First-principles data

crystal  symmetry  functional  modulus of rigidity [GPa]  E [GPa]
CdPdIn2Te4  I-42m  r2SCAN+rVV10  14.4  39.1